Simulation summary

hexagonal CrMoN2 (P63/mmc) by r²SCAN => calculated band gap 0.00 eV
cubic YSF (P213) by HSE => calculated band gap 5.06 eV